First-principles data

## CaFeNiAs2 (I-4m2)
r²SCAN results
remark: not the ground state
lattice constant a: 4.022 Å
lattice constant c: 10.51 Å
density: 5.950 g/cm³
mean distance to the nearest neighbour: 2.525 Å
shortest distance between two atoms: 2.366 Å

## (110)-oriented GaRu2V2 surface (Cmcm), 11.9 Å thick
r²SCAN results
surface energy: 2.86 J/m2